First-principles data

[GFN1-xTB (tight binding)] Pb3ZnSe2Te2 (R-3m) (remark: without LO-TO splitting): highest Γ-point phonon frequency = 171 cm⁻¹
[GFN1-xTB (tight binding)] AlP (P42/mnm) (remark: without LO-TO splitting): highest Γ-point phonon frequency = 395 cm⁻¹
[DFT-PBEsol] VZn3 (P63/mmc) (remark: without LO-TO splitting): highest Γ-point phonon frequency = 288 cm⁻¹
[DFT-r2SCAN] CoIr2Ta (I-4m2) (remark: without LO-TO splitting): highest Γ-point phonon frequency = 197 cm⁻¹